Computed values

aluminum niobate in C2/c by DFT-PBEsol => harmonic average of the effective mass of holes over crystal directions 1.011 m0, modulus of rigidity (Hill average) 56.47 GPa, polycrystalline Young's modulus (Hill) 156.9 GPa, ν (Hill average) 0.389, longitudinal sound speed in the polycrystalline material 7.655 km s⁻¹